Simulation summary

Within DFT (PBE), Mn2OsPt in I4/mmm is found to have an energy of formation of -0.17 eV per atom.

CuZnAlS3 in C2221 was studied in r2SCAN meta-GGA, where its energy of formation equals -0.97 eV per atom.

Within r2SCAN meta-GGA, Ba3Mn2Fe2O8 in P1 is found to have an energy of formation of -2.26 eV per atom.

Within r2SCAN meta-GGA, Th2PaTc2 in R-3 is found to have an energy of formation of -0.19 eV per atom.

CeB2 in P6/mmm was studied in r2SCAN meta-GGA, where its energy of formation equals -0.53 eV per atom.

Li6PdBr6Cl2 in I4/mmm was studied in r2SCAN meta-GGA, where its energy of formation equals -1.52 eV per atom.

Within DFT (PBEsol), Cu4AsTe3 in Cmm2 is found to have an energy of formation of 0.01 eV per atom.

Rh13Cu2 in I4/mmm was studied in r2SCAN meta-GGA, where its energy of formation equals 0.03 eV per atom.

Within r2SCAN meta-GGA, LiPb2F5 in I41/a is found to have an energy of formation of -2.61 eV per atom.

iron(III) selenide in Cc was studied in r2SCAN meta-GGA, where its energy of formation equals -0.31 eV per atom.

HfNbRu2 in Fm-3m was studied in DFT (PBE), where its energy of formation equals -0.46 eV per atom.

CaFe2Ni3 in P6/mmm was studied in r2SCAN meta-GGA, where its energy of formation equals -0.08 eV per atom.